Computed values

* cubic ZrBa<sub>6</sub>S<sub>8</sub> [Fm-3m], (210) facet, top layer S, then 2 Ba (out of Ba<sub>4</sub>S<sub>2</sub>) and S, from the bulk band edges: DFT-HSE06 E<sub>vac</sub> − E<sub>CBM</sub> 1.60 eV